Task: estimate the HSE06 result for Ag3CuPt8 in No. 115 (remark: doubtful: it includes the strain energy of another functional's geometry).
Answer: energy of mixing ΔE_mix (reference states: Pt2Ag and Pt2Cu, both in space group Fd-3m) 1.877 meV atom⁻¹

Q: What does HSE06 give for AgCu3Pt8 in No. 115 (remark: doubtful: it includes the strain energy of another functional's geometry)?
A: The energy of mixing ΔE_mix (reference states: Pt2Ag and Pt2Cu, both in space group Fd-3m) is 2.537 meV atom⁻¹.